When a substitutional Sn impurity at the Nb site (site 1 of 2) in hexagonal Nb3CoS6 (space group P6322) (1 in 12) is calculated with HSEsol (remark: doubtful: a missing or small moment may come from starting with too little spin, or none), the electronic DOS in a window of about ±0.4 eV centered on the Fermi energy is 0.229 states/eV per atom. When a neutral H interstitial in AuCu3-type uranium trialuminide (32-atom cell) is calculated with MS-PBEl, the electronic DOS in a window of about ±0.4 eV centered on the Fermi energy is 1.192 states/eV per atom, the net spin magnetisation per cell is 0.000 μB and the max. atomic spin moment m_s is 2.169 μB.